DFT results

At the r2SCAN+rVV10 level, a F adatom on Zn(0001) shows a shortest distance to an Zn atom at the transition state of the lowest-barrier hop of 2.08 Å, a height above the topmost atom of the clean surface at the saddle point of the lowest-barrier hop of 1.68 Å, a Bader charge at the transition state of the lowest-barrier hop of -0.78 e and an absolute Hirshfeld spin moment of the adatom at the saddle point of the easiest hop of 0.00 μ_B.